Within r²SCAN, YPtAl$_{2}$ (space group Cmcm) is found to have a D$_{calc}$ of 7.37 g cm⁻³, an energy relative to the most stable decomposition products of -29 meV per atom, a cohesive energy per atom of 5.33 eV per atom and a DOS(E$_{F}$) of 0.32 per eV per atom.
Na2PdTe (space group P-3m1) was studied in r2SCAN+rVV10, where its D$_{calc}$ equals 4.26 g cm⁻³, its energy relative to the most stable decomposition products equals 219 meV per atom and its cohesive energy per atom equals 2.91 eV per atom.
Within r2SCAN+rVV10, CsAu(OH)$_{4}$ (space group Amm2) is found to have a D$_{calc}$ of 5.32 g cm⁻³, an energy relative to the most stable decomposition products of -39 meV per atom and a cohesive energy per atom of 3.59 eV per atom.
Within r2SCAN+U, MnVF$_{6}$ (space group R$\bar{3}$) is found to have a D$_{calc}$ of 3.46 g cm⁻³ and an energy relative to the most stable decomposition products of -35 meV per atom.
FeSi (space group Pm-3m) was studied in r2SCAN+rVV10, where its D$_{calc}$ equals 6.91 g cm⁻³, its energy relative to the most stable decomposition products equals -26 meV per atom, its cohesive energy per atom equals 5.17 eV per atom and its DOS(E$_{F}$) equals 0.13 per eV per atom. Experimentally, FeSi (P213) has a density of 6.16 g/cm³ (X-ray).
SiF (space group R$\bar{3}$m) was studied in r2SCAN+rVV10, where its D$_{calc}$ equals 2.11 g cm⁻³ and its cohesive energy per atom equals 4.64 eV per atom.
Hf$_{4}$O$_{5}$S$_{3}$ (space group R3) was studied in r²SCAN, where its D$_{calc}$ equals 8.46 g cm⁻³, its energy relative to the most stable decomposition products equals 108 meV per atom and its cohesive energy per atom equals 6.99 eV per atom.
TiO$_{2}$(B) was studied in r²SCAN, where its D$_{calc}$ equals 3.72 g cm⁻³ and its cohesive energy per atom equals 6.78 eV per atom. Measurements on it find a density of 3.73 g/cm³ (TiO2(B), monoclinic). Measurements on TiO2 (phase not stated) find a cohesive energy of 1916 kJ/mol (atomization enthalpy from thermochemical formation enthalpies).
Within r²SCAN, V$_{3}$Ni$_{5}$Pt$_{4}$ (space group I4/mmm) is found to have a D$_{calc}$ of 13.41 g cm⁻³, an energy relative to the most stable decomposition products of 9 meV per atom, a cohesive energy per atom of 5.37 eV per atom and a DOS(E$_{F}$) of 0.66 per eV per atom.
RbBeP (space group Cmce) was studied in r2SCAN+rVV10, where its D$_{calc}$ equals 2.95 g cm⁻³, its energy relative to the most stable decomposition products equals 53 meV per atom and its cohesive energy per atom equals 3.29 eV per atom.
Within PBEsol, NaMgF$_{3}$ (space group Pm$\bar{3}$m) is found to have a D$_{calc}$ of 2.90 g cm⁻³. When NaMgF3 (orthorhombic perovskite, Pnma) is measured, the density is 3.058 g/cm³ (298 K).
Within r2SCAN+rVV10, Na$_{2}$PbBr$_{4}$ (space group Fd$\bar{3}$m) is found to have a D$_{calc}$ of 4.09 g cm⁻³, an energy relative to the most stable decomposition products of 93 meV per atom and a cohesive energy per atom of 3.00 eV per atom.
Within PBE, SrLa$_{4}$As$_{2}$Te (space group I4/mcm) is found to have a D$_{calc}$ of 6.29 g cm⁻³, a cohesive energy per atom of 4.44 eV per atom and a DOS(E$_{F}$) of 1.07 per eV per atom.
Within vdW-DF3-opt2, CaCl2 (space group P-3m1) is found to have a D$_{calc}$ of 2.26 g cm⁻³ and an energy relative to the most stable decomposition products of 28 meV per atom. As measured, CaCl2 (hydrophilite, Pnnm) has a density of 2.175 g/cm³ (X-ray).
La$_{3}$CuSnS$_{7}$ (space group P6$_{3}$) was studied in r²SCAN, where its D$_{calc}$ equals 4.82 g cm⁻³, its energy relative to the most stable decomposition products equals -38 meV per atom and its cohesive energy per atom equals 5.09 eV per atom. Measurements on it find a density of 4.922 g/cm³ (hexagonal, calculated from X-ray cell).
RbAgHg2I6 (space group P1) was studied in r2SCAN+rVV10, where its D$_{calc}$ equals 5.72 g cm⁻³, its energy relative to the most stable decomposition products equals 12 meV per atom and its cohesive energy per atom equals 2.01 eV per atom.
Ra$_{2}$TaMoO$_{6}$ (space group Fm$\bar{3}$m) was studied in r2SCAN+U, where its D$_{calc}$ equals 9.50 g cm⁻³ and its energy relative to the most stable decomposition products equals -76 meV per atom.
Within r²SCAN, Zr$_{2}$Ta$_{6}$C$_{7}$ (space group Fm$\bar{3}$m) is found to have a D$_{calc}$ of 12.29 g cm⁻³, an energy relative to the most stable decomposition products of 50 meV per atom, a cohesive energy per atom of 8.26 eV per atom and a DOS(E$_{F}$) of 0.30 per eV per atom.
Within r²SCAN, Y$_{2}$Fe$_{3}$Ni (space group R$\bar{3}$m) is found to have a D$_{calc}$ of 6.80 g cm⁻³, a cohesive energy per atom of 4.54 eV per atom and a DOS(E$_{F}$) of 0.711 per eV per atom.
Within PBE, Mn$_{5}$O$_{8}$ (space group F$\bar{4}$3m) is found to have a D$_{calc}$ of 4.83 g cm⁻³, an energy relative to the most stable decomposition products of 28 meV per atom, a cohesive energy per atom of 5.06 eV per atom and a DOS(E$_{F}$) of 0.19 per eV per atom. As measured, Mn5O8 (phase not stated) has a density of 4.85 g/cm³ (293 K).
Within PBE, Mo$_{2}$Re$_{2}$C$_{3}$ (space group P6$_{3}$/mmc) is found to have a D$_{calc}$ of 13.01 g cm⁻³, an energy relative to the most stable decomposition products of -17 meV per atom, a cohesive energy per atom of 7.50 eV per atom and a DOS(E$_{F}$) of 0.31 per eV per atom.
Within r²SCAN, La$_{3}$LuS$_{6}$ (space group P2$_{1}$/c) (without spin polarization) is found to have a D$_{calc}$ of 4.96 g cm⁻³ and a cohesive energy per atom of 5.81 eV per atom.
Within PBE, V$_{6}$Cr$_{3}$B$_{2}$C$_{7}$ (space group Amm2) is found to have a D$_{calc}$ of 5.93 g cm⁻³, an energy relative to the most stable decomposition products of 53 meV per atom, a cohesive energy per atom of 6.66 eV per atom and a DOS(E$_{F}$) of 0.52 per eV per atom.
LaPd$_{5}$Al$_{2}$ (space group I4/mmm) was studied in PBE, where its D$_{calc}$ equals 8.91 g cm⁻³, its energy relative to the most stable decomposition products equals -12 meV per atom, its cohesive energy per atom equals 4.59 eV per atom and its DOS(E$_{F}$) equals 0.31 per eV per atom.
Within r²SCAN, YPaW$_{2}$N$_{6}$ (space group Imm2) is found to have a D$_{calc}$ of 10.71 g cm⁻³, a cohesive energy per atom of 6.70 eV per atom and a DOS(E$_{F}$) of 0.37 per eV per atom.
Within r2SCAN+rVV10, HgPtCl$_{6}$ (space group R$\bar{3}$) is found to have a D$_{calc}$ of 5.52 g cm⁻³, an energy relative to the most stable decomposition products of 15 meV per atom and a cohesive energy per atom of 2.55 eV per atom.
NbTe$_{2}$I$_{2}$ (space group P$\bar{1}$) (without spin polarization) was studied in r2SCAN+rVV10, where its D$_{calc}$ equals 5.97 g cm⁻³ and its cohesive energy per atom equals 3.41 eV per atom.
RhPdPtSi (space group C2/m) (without spin polarization) was studied in r²SCAN, where its D$_{calc}$ equals 12.69 g cm⁻³, its cohesive energy per atom equals 5.50 eV per atom and its DOS(E$_{F}$) equals 0.566 per eV per atom.
Within r²SCAN, Cs$_{3}$Au$_{3}$As$_{2}$ (space group R$\bar{3}$m) is found to have a D$_{calc}$ of 6.98 g cm⁻³, an energy relative to the most stable decomposition products of -57 meV per atom and a cohesive energy per atom of 2.87 eV per atom.
ThIr$_{3}$B$_{2}$ (space group P6/mmm) was studied in r²SCAN, where its D$_{calc}$ equals 16.49 g cm⁻³, its energy relative to the most stable decomposition products equals 15 meV per atom, its cohesive energy per atom equals 7.36 eV per atom and its DOS(E$_{F}$) equals 0.30 per eV per atom.
Within r2SCAN+rVV10, CsTl4Cl5 (space group P4/mmm) is found to have a D$_{calc}$ of 6.55 g cm⁻³, an energy relative to the most stable decomposition products of 10 meV per atom and a cohesive energy per atom of 3.11 eV per atom.
Within r²SCAN, KAu$_{3}$S$_{2}$ (space group P$\bar{3}$m1) is found to have a D$_{calc}$ of 7.10 g cm⁻³, an energy relative to the most stable decomposition products of 16 meV per atom and a cohesive energy per atom of 3.33 eV per atom.